Calculated properties

Crystal, Symmetry, Case, Functional, Result
Si4C, Imm2, "gallium on the silicon site (Ga_Si) (site 2 of 5), 1/40 substitution", r²SCAN, N(E) within ~0.4 eV of E_F 0.080 states/eV per atom
Hf9TiIn2 intermetallic, P4/mmm, "tantalum on the hafnium site (Ta_Hf) (site 2 of 4), 1/18 substitution", MS-PBEl, N(E) within ~0.4 eV of E_F 1.042 states/eV per atom
yttrium copper phosphide (YCu3P2), P-1, -, HSE12s, N(E) within ~0.4 eV of E_F 0.182 states/eV per atom
calcium platinum germanide (Ca2PtGe2), C2/m, "neutral platinum on the germanium site (Pt_Ge) (9-fold site), 30-atom supercell", optB88-vdW, N(E) within ~0.4 eV of E_F 0.441 states/eV per atom
YAuGa6 intermetallic, P4/mmm, "neutral carbon at an interstitial site (C_i), 32-atom supercell", TM, N(E) within ~0.4 eV of E_F 0.332 states/eV per atom
Fe4CoAl5 intermetallic, P4/mmm, "manganese on the cobalt site (Mn_Co), 1/4 substitution", BEEF-vdW, N(E) within ~0.4 eV of E_F 0.992 states/eV per atom; spin polarisation near the Fermi level -56.48 %; M_tot per cell 12.44 μ_B; maximum spin magnetic moment on a single atom 2.223 μ_B
ZrMoZn4, F-43m, "Mn substituting for Mo, 1 in 4", r²SCAN, N(E) within ~0.4 eV of E_F 0.475 states/eV per atom; spin polarisation near the Fermi level -17.39 %; maximum spin magnetic moment on a single atom 4.094 μ_B
TiTa3V8 intermetallic, P3m1, "neutral vanadium on the tantalum site (next to 3 Ta, 1 Ti and 12 V), 36-atom supercell", HSE06, N(E) within ~0.4 eV of E_F 0.994 states/eV per atom
CoPt2Ni2, R3m, -, r2SCAN+rVV10, N(E) within ~0.4 eV of E_F 0.964 states/eV per atom; spin polarisation near the Fermi level -62.87 %; maximum spin magnetic moment on a single atom 2.110 μ_B
Ag7AuAl2Sb, Cm, -, r²SCAN, N(E) within ~0.4 eV of E_F 0.278 states/eV per atom; VRH shear modulus G 24.68 GPa; aggregate Young's modulus Y (VRH) 68.21 GPa; Poisson's ratio (Voigt–Reuss–Hill average) 0.382; longitudinal wave velocity of the polycrystalline aggregate 3.661 km/s; isotropic aggregate V_S 1.600 km/s
hafnium tantalum niobium carbide (HfTa4Nb2C7), C2/m, -, r²SCAN, N(E) within ~0.4 eV of E_F 0.295 states/eV per atom
AgCu2Al4, Fmm2, -, HSE12s, N(E) within ~0.4 eV of E_F 0.300 states/eV per atom
HfMoN, P3m1, -, HSE06, N(E) within ~0.4 eV of E_F 0.271 states/eV per atom
Sc5GeSe2S3, C2/m, -, LDA, N(E) within ~0.4 eV of E_F 0.238 states/eV per atom
Ag7Al intermetallic, Pmmm, "zinc on the silver site (Zn_Ag) (site 3 of 4), 1/28 substitution", PBEsol, N(E) within ~0.4 eV of E_F 0.261 states/eV per atom
SrPtSn3 intermetallic, Fmm2, -, r²SCAN, N(E) within ~0.4 eV of E_F 0.315 states/eV per atom
tungsten chromium platinum nitride (WCr2PtN), P4/mmm, "neutral chromium vacancy (V_Cr), 40-atom supercell", PBEsol, N(E) within ~0.4 eV of E_F 0.873 states/eV per atom; spin polarisation near the Fermi level 0.46 %; maximum spin magnetic moment on a single atom 1.197 μ_B
scandium ruthenium silver carbide (Sc2RuAgC), P4/mmm, "gold on the ruthenium site (Au_Ru), 1/6 substitution", r2SCAN+rVV10, N(E) within ~0.4 eV of E_F 0.434 states/eV per atom
CaY3Pt8, P3m1, "neutral Y-on-Pt antisite (site 4 of 4), 36-atom cell", vdW-DF-cx, N(E) within ~0.4 eV of E_F 0.584 states/eV per atom
Cu2Al3 intermetallic, P-3m1, "nickel on the copper site (Ni_Cu), 1/12 substitution", r²SCAN, N(E) within ~0.4 eV of E_F 0.233 states/eV per atom
φ-AgIn2, I4/mcm, "Y substituting for In, 1 in 16", r²SCAN, N(E) within ~0.4 eV of E_F 0.369 states/eV per atom
ZrPdAl5 intermetallic, P4/mmm, "nickel on the palladium site (Ni_Pd), 1/4 substitution", HSE06, N(E) within ~0.4 eV of E_F 0.310 states/eV per atom
BaZnIn6 intermetallic, P4/mmm, "neutral indium vacancy (V_In) (next to 5 In), 32-atom supercell", r²SCAN, N(E) within ~0.4 eV of E_F 0.302 states/eV per atom
La2Ir4Sn3Sb, P-4m2, -, r²SCAN, N(E) within ~0.4 eV of E_F 0.456 states/eV per atom